Simulation summary

| compound | case | theory | remark | log10 of the equilibrium site occupancy (fraction of sites) by the intact molecule at 400 °C, neglecting reactions |
|---|---|---|---|---|
| hydroxylated monoclinic HfO2(-111), with 2.3 terminal OH and 2.3 bridging OH per nm² | MoO2Cl2 adsorbed on a full inhibitor layer of butanethiol (bound by BuSH + OH* → C4H9S* + H2O; 3.8 per nm²), 1.31 nm² cell, gas at 10 Pa | transition-state theory on r²SCAN+rVV10 | not checked against measurements; with estimated vibrations | -4.9 |